{"formula": "isolated Na adatom on Ag(111)", "xc": "r2SCAN+rVV10", "nearest Ag neighbor distance at the minimum-energy binding site [Å]": 2.99, "adsorption height at the most stable site, measured from the clean surface's topmost atom [Å]": 2.45, "Bader charge at the most stable site [e]": 0.82, "adatom local spin magnetic moment, magnitude, by Hirshfeld analysis at the energetically most favorable site [μ_B]": 0.00, "E_hcp − E_fcc [eV]": 0.000}
{"formula": "aniline adsorbed on bare WC(0001), ending in W", "case": "associative (non-dissociative) adsorption at 1.14 nm⁻²", "xc": "vdW-DF2", "remark": "the same calculation in r2SCAN+rVV10 missed its lab check", "electronic adsorption energy ΔE_ads, exothermic negative [eV]": -1.24}
{"formula": "indium phosphide", "case": "V_In–Si_In center, charge -1, spin 1/2, about C1 symmetry, nucleus: In with 4 P at 2.54 to 2.61 Å, 2.55 Å from the atom with the most spin", "xc": "PBEsol on HSE06 geometries", "Voronoi spin population of the atom [electrons]": 0.008}
{"formula": "aqueous [Hf(H2PO4)2(H2O)6]²⁺", "case": "dodecahedral, singlet, ligand bound by 2 phosphoryl O, protonated at phosphoryl O ×4; ligand, in any protonation state: phosphate", "xc": "ωB97M-V/SMD//B3LYP-D4 with no outer waters", "net atomic charge of hafnium from intrinsic atomic orbitals [e]": 1.80, "average IAO charge per H2PO4 ligand [e]": -0.53, "average IAO charge per water ligand [e]": 0.21, "IAO charge on the most positive H [e]": 0.449}
{"formula": "amorphous SiO2 with 4.1 OH per nm²", "case": "band of the symmetric Si-O stretch of OH bonded to Si (one mode per cell) at the reacting site before the step O-H* + (O)2Hf(C5H5)(NMe2)* → (O)3Hf(C5H5)* + HNMe2 (earlier: HfCp(NMe2)3 binds at O-H and loses NMe2 as HNMe2, then the grafted group loses NMe2 as HNMe2 to another O-H), 1.5 nm² cell", "xc": "PBEsol", "remark": "not checked against measurements; one small patch, and a learned potential made the glass", "integrated IR absorption intensity per cell, polarised along the surface normal [km/mol]": 10}
{"formula": "a-In–Ga–Zn–O with cation ratio In:Ga:Zn = 3:2:1", "case": "Zn atom (neighbours O at 2.03, 2.05, 2.07, 2.29 and 2.31 Å; H at 1.69 Å; nearest metal Zn at 2.77 Å; 1.69 Å from the defect) at an O vacancy holding one H (charge -1; as H on metal; the missing O was bonded to 1 In, 2 Ga and 1 Zn; nearest metals Ga at 1.8 Å, In at 1.9 Å, Ga at 2.3 Å, Zn at 2.3 Å and Ga at 3.5 Å)", "xc": "r2SCAN", "remark": "not checked against measurements; a learned potential made the glass; metals trap two of the electrons, and in HSE06 such forms are almost never as stable as charge +1; without the cell's charged background, about 0.2 eV higher per unit of positive charge; with the core hole its sign may differ", "initial-state Zn 1s core-level binding energy shift relative to the Zn average in the defect-free film [eV]": 0.18, "Zn 1s binding energy shift without final-state effects, relative to the same atom in the absence of the defect [eV]": -0.07}
{"formula": "intact Si–O bond near the interface of monoclinic-phase HfO2(001) on amorphous SiO2", "case": "0.6 Å into the amorphous SiO2 from interface 1, total charge 0, reaction: Si-O + NH3 → Si-NH2 + H-O", "xc": "HISS + transition-state theory with a kT/h prefactor", "remark": "one path at one site in one model; the bonds that change differ from those named; not checked against measurements", "log₁₀ of the forward reaction rate (s⁻¹) including zero-point energy at 125 °C": -8.8, "log₁₀ of the forward reaction rate (s⁻¹) including zero-point energy at 400 °C": 0.3, "common logarithm of the zero-point-corrected back-reaction rate in s⁻¹ at 125 °C": -4.2, "common logarithm of the zero-point-corrected back-reaction rate in s⁻¹ at 400 °C": 3.0}
{"formula": "gaseous Mg(vinyl)Cl", "case": "name: chloro(vinyl)magnesium", "xc": "G0W0@ωB97X-D3(BJ)//ωB97X-D3(BJ)", "remark": "not checked against measurements", "binding energy of occupied level 2, counted from the highest, with levels of like energy grouped [eV]": 11.4, "binding energy of occupied level 3, counted from the highest, with levels of like energy grouped [eV]": 12.6, "binding energy of occupied level 4, counted from the highest, with levels of like energy grouped [eV]": 13.8, "binding energy of occupied level 5, counted from the highest, with levels of like energy grouped [eV]": 15.5, "binding energy of occupied level 6, counted from the highest, with levels of like energy grouped [eV]": 18.6, "binding energy of occupied level 7, counted from the highest, with levels of like energy grouped [eV]": 23.9}